DFT results

According to r2SCAN, NH4AlGeO4 [Pna21] has an energy of formation of -1.5 eV per atom.
At the r2SCAN level, Sc<sub>3</sub>TiTa [No. 62] shows an energy of formation of 0.1 eV per atom.
At the r2SCAN+rVV10 level, cadmium tin nitride (CdSnN<sub>2</sub>) [No. 166] shows an energy of formation of 0.1 eV per atom.
According to r2SCAN, TiTa<sub>4</sub>N<sub>6</sub> [No. 182] has an energy of formation of -1.5 eV per atom.
According to r2SCAN+rVV10, Cu2WS4 [P-42c] has an energy of formation of -0.5 eV per atom.
According to rev-vdW-DF2, KMoOCl<sub>2</sub>F<sub>3</sub> [No. 2] has an energy of formation of -2.2 eV per atom.
At the r2SCAN level, MnHg2In4Pb2 [C2/m] shows an energy of formation of 0.0 eV per atom.
According to r2SCAN+rVV10, CsKSb<sub>2</sub>S<sub>4</sub> [No. 5] has an energy of formation of -0.8 eV per atom.
At the r2SCANh level, CaCu3O4 [Pm-3n] shows an energy of formation of -1.4 eV per atom.
At the HSE06 level, HgSbO<sub>3</sub> [No. 12] shows an energy of formation of -1.1 eV per atom.
According to HSE06, Th<sub>3</sub>PoO<sub>8</sub> [No. 221] has an energy of formation of -3.2 eV per atom.
At the r2SCAN level, wolframite-type gallium orthotantalate shows an energy of formation of -2.7 eV per atom.
At the r2SCAN level, YMo(BO<sub>3</sub>)<sub>2</sub> [No. 148] shows an energy of formation of -2.8 eV per atom.
At the r2SCAN+rVV10 level, K2TeSe2 [Cmc21] shows an energy of formation of -1.0 eV per atom.
At the r2SCAN level, MnAg2 [I4/mmm] shows an energy of formation of 0.0 eV per atom.
At the r2SCAN level, Sc2AsSe [P63/mmc] shows an energy of formation of -1.8 eV per atom.
At the r2SCAN level, KBaBi<sub>2</sub>O<sub>6</sub> [No. 225] shows an energy of formation of -1.7 eV per atom.
According to r2SCAN, TaWN2 [P63/mmc] has an energy of formation of -0.8 eV per atom.
At the r2SCAN level, YMg<sub>9</sub> [No. 65] shows an energy of formation of 0.0 eV per atom.
According to r2SCAN, LiTa2AsTe2 [P63/mmc] has an energy of formation of -0.6 eV per atom.
At the r2SCAN level, ZnBeP<sub>2</sub>ON<sub>4</sub> [No. 36] shows an energy of formation of -1.0 eV per atom.
At the r2SCAN+U level, Ni2Te3O8 [P1] shows an energy of formation of -1.1 eV per atom.
According to r2SCANh, KBiNb<sub>4</sub>O<sub>4</sub>F<sub>16</sub> [No. 34] has an energy of formation of -3.2 eV per atom.
According to HSE06, Mg3Be2N3F [P21/m] has an energy of formation of -1.4 eV per atom.